DFT results

Formula & Case & Theory & Remark & Result \\
\hline
a-InGaZnO (In:Ga:Zn = 5:1:3) & O atom (bonded to 3 In and 1 Zn; 3.19 Å from the defect) at an O vacancy with one H 2.5 Å away (charge -1; as H on metal; the missing O was bonded to 3 In and 1 Zn; the metals nearest to the vacant site are In at 1.6 Å, In at 1.8 Å, Zn at 2.7 Å, In at 2.7 Å and In at 3.3 Å) & HSE06 on r2SCAN geometries & such values missed their lab check; a learned potential made the glass; metals trap two of the electrons, and in HSE06 such forms are almost never as stable as charge +1 & quadrupole coupling C_Q of ¹⁷O 3.55 MHz \\
a-GaZnO (Ga:Zn = 1:1) & O atom (bonded to 2 Ga and 2 Zn at 1.85 to 2.09 Å), defect-free, melt-quenched sample 4 & HSE06 on r2SCAN geometries & such values missed their lab check; a learned potential made the glass & quadrupole coupling C_Q of ¹⁷O -3.20 MHz \\
amorphous In-Ga oxide (In:Ga = 1:1) & O atom (bonded to 3 In; 3.19 Å from the defect) at an O vacancy holding one H (charge +1; as H on metal; the missing O was bonded to 3 In and 1 Ga; nearest metals In at 2.0 Å, In at 2.1 Å, Ga at 2.4 Å, In at 2.6 Å and In at 3.8 Å) & HSE06 on r2SCAN geometries & such values missed their lab check; a learned potential made the glass & quadrupole coupling C_Q of ¹⁷O 5.05 MHz \\
amorphous Ga-Zn oxide (Ga:Zn = 1:2) & O atom (bonded to 4 Zn; 3.97 Å from the defect) at interstitial H (charge +1; as a hydroxyl; nearest metals Ga at 2.4 Å, Zn at 2.4 Å, Zn at 2.5 Å, Zn at 2.9 Å and Zn at 3.0 Å) & r²SCAN & such values missed their lab check; a learned potential made the glass; includes a lasting rearrangement of the glass; the sign means little, as η is near 1 & quadrupole coupling C_Q of ¹⁷O -2.31 MHz; field-gradient asymmetry η 0.99 \\
amorphous In-Zn oxide (In:Zn = 1:5) & O atom (bonded to 1 In and 3 Zn; 3.17 Å from the defect) at interstitial H (charge +1; as a hydroxyl; nearest metals Zn at 2.3 Å, Zn at 2.4 Å, Zn at 2.8 Å, Zn at 2.8 Å and Zn at 2.8 Å) & LAK on r2SCAN geometries & such values missed their lab check; a learned potential made the glass & quadrupole coupling C_Q of ¹⁷O -1.52 MHz \\
a-InGaZnO (In:Ga:Zn = 2:1:2) & O atom (bonded to 1 In, 2 Ga and 1 Zn; 3.78 Å from the defect) at an O vacancy (charge +2; the missing O was bonded to 2 In, 1 Ga and 1 Zn; nearest metals Ga at 2.1 Å, Zn at 2.4 Å, In at 2.4 Å, In at 2.7 Å and Ga at 3.0 Å) & LAK on r2SCAN geometries & such values missed their lab check; a learned potential made the glass; includes a lasting rearrangement of the glass & quadrupole coupling C_Q of ¹⁷O -3.09 MHz \\
a-InGaO (In:Ga = 1:2) & O atom (bonded to 2 In and 2 Ga; 3.95 Å from the defect) at an O vacancy (charge +2; the missing O was bonded to 2 In and 2 Ga; nearest metals Ga at 2.3 Å, In at 2.4 Å, Ga at 2.4 Å, In at 2.4 Å and Ga at 3.3 Å) & r²SCAN & such values missed their lab check; a learned potential made the glass & quadrupole coupling C_Q of ¹⁷O -3.39 MHz; field-gradient asymmetry η 0.55 \\
a-InGaO (In:Ga = 2:1) & O atom (bonded to 1 In and 2 Ga; 3.69 Å from the defect) at interstitial H (charge -1; as a hydroxyl; nearest metals In at 2.6 Å, In at 2.8 Å, In at 2.8 Å, In at 2.8 Å and Ga at 2.8 Å) & LAK on r2SCAN geometries & such values missed their lab check; a learned potential made the glass; metals trap two of the electrons, and in HSE06 such forms are almost never as stable as charge +1; includes a lasting rearrangement of the glass & quadrupole coupling C_Q of ¹⁷O 5.43 MHz \\